r2SCAN+U predicts that K2Fe(CO3)(PO4) in P21/m, No. 11 has a net magnetic moment μ of 0.00 μB per atom.
r²SCAN predicts that HfTiPd2Sn2 in Pm, No. 6 has a shortest Pd–Sn distance of 2.66 Å, a shortest Ti–Pd distance of 2.67 Å and a shortest Hf–Pd distance of 2.71 Å.
r²SCAN predicts that Ag2PdSn in F-43m has a Sn 5p orbital occupancy per atom of 3.0 and a normalized first moment of the occupied Sn 5p projected density of states about EF of -3.55 eV.
r²SCAN gives Ir2Si in Fm-3m, No. 225 a perceptual lightness L* of 87, a CIE a* of -8, a colour coordinate b* of 26 and a chroma (C*ab) of 27.
r²SCAN predicts that Fe2NiCu in Pmmm, No. 47 has a Re(ε) at 633 nm of -5.8 and an imaginary part of the dielectric function at 633 nm of 22.
r²SCAN gives CaSc3Rh4 in R-3m a bulk elastic modulus of 125 GPa.
r²SCAN gives ReIr3 in P63/mmc a V/N of 14.2 Å³ per atom.
r²SCAN predicts that Zr6PtGe2 in P-62m, No. 189 has an unscreened Drude plasma energy of 3.09 eV, a lowest of the three principal unscreened plasma energies of 2.12 eV, a lowest plasmon energy of 16.31 eV, a plasmonic FOM (−Re ε/Im ε) at 633 nm of 0.12, a fraction of incident sunlight absorbed by an opaque specimen of 42 % and a luminous transmittance T_lum for a 10 nm thin film of 23 %.
r2SCAN+rVV10 predicts that La5As4S in Immm, No. 71 has an average Bader volume of La of 22.9 Å3, an average Bader volume of As of 35.1 Å3 and an average Bader volume of S of 30.8 Å3.
r2SCAN+rVV10 predicts that SmYO2Br2 in P4mm, No. 99 has an energy spacing of the two uppermost valence bands of 0.05 eV.
r2SCAN+rVV10 gives C5H4N2O5Pb in P21/c, No. 14 a bulk elastic modulus of 25 GPa.
r2SCAN+rVV10 gives KTl2PO4 in Pmn21 an energy above the convex hull of 56 meV per atom, a crystal binding energy relative to isolated atoms of 4.46 eV/atom, a ρ_calc of 6.01 g/cm³ and a formation energy with SOC of -1.851 eV/atom.